Simulation summary

When a (110)-oriented surface of Sc2PdAu (P4/mmm) (4.7 Å film) is calculated with r2SCAN, the work function is 3.53 eV.